Calculated properties

crystal, space group, system, functional, result
Pt2AgSn4, "R-3m, rhombohedral", "neutral point defect O_i, 28-atom cell", EV93, average DOS within approximately ±0.4 eV of the Fermi level 0.314 states/eV per atom
Nb3Mo2CrC6, "C2/m, monoclinic", -, PBEsol, average DOS within approximately ±0.4 eV of the Fermi level 0.613 states/eV per atom; spin polarization P close to the Fermi level -5.21 %; max. atomic spin moment ms 0.748 μB
GaBPSb, "Cm, monoclinic", "point defect Sn_Sb (site 3 of 3), 1 in 6", HSE06, average DOS within approximately ±0.4 eV of the Fermi level 0.073 states/eV per atom
ZrTiZn4Al10, P-1, -, BEEF-vdW, average DOS within approximately ±0.4 eV of the Fermi level 0.337 states/eV per atom
CaMn4Al8, Immm, "neutral Al vacancy (14-fold site), 26-atom cell", r²SCAN, average DOS within approximately ±0.4 eV of the Fermi level 0.569 states/eV per atom; spin polarization P close to the Fermi level -35.36 %; total spin moment per cell 21.1 μB; max. atomic spin moment ms 2.893 μB
Sr2CaPd3Sb4, "P-4m2, tetragonal", "neutral point defect Va_Sb (site 1 of 3), 30-atom cell", LDA, average DOS within approximately ±0.4 eV of the Fermi level 0.454 states/eV per atom
ScPd14Zn, P4/mmm, -, PBEsol, average DOS within approximately ±0.4 eV of the Fermi level 1.073 states/eV per atom; modulus of rigidity (Hill average) 59.09 GPa; E_Hill 160.6 GPa; elastic stiffness constant C11 292.0 GPa; elastic stiffness constant C12 113.5 GPa; elastic stiffness constant C13 165.0 GPa
NiAs-type SnCu, -, "point defect Rh_Sn, 1 in 16", PBEsol, average DOS within approximately ±0.4 eV of the Fermi level 0.375 states/eV per atom